Calculated properties

| Crystal | Symmetry | System | Functional | Largest ratio of power factor to scattering time at 300 K [×10¹⁰ W/(m K² s)] | Largest ratio of power factor to scattering time at 600 K [×10¹⁰ W/(m K² s)] | Largest ratio of power factor to scattering time at 900 K [×10¹⁰ W/(m K² s)] |
|---|---|---|---|---|---|---|
| BaBPO5 (barium borophosphate) | No. 152 | conduction electrons | r2SCAN with spin–orbit coupling | 2.9 | 7.9 | 13 |